benzaldehyde adsorbed on amorphous SiO2 with 4.1 Si-CH3 per nm², coverage 0.69 per nm², reacted: C8H9O (with CH3 from the surface, on Si) by RPBE-D3//r²SCAN+rVV10 (remark: not checked against measurements; one small patch, and a learned potential made the glass; other products may be lower) → energy of reactive adsorption from the gas phase, negative for exothermic adsorption -1.53 eV
TaCl₅ on a clean silicon (100) surface, p(2×2) reconstruction with asymmetric (buckled) dimers, coverage 0.85 per nm², reacted: split into TaCl4 (on Si) and Cl (on Si), 1 Ta-Cl bond opened by ωB97M-V//r²SCAN+rVV10 (remark: the same calculation in r2SCAN+rVV10 missed its lab check; other products may be lower) → energy of reactive adsorption from the gas phase, negative for exothermic adsorption -2.64 eV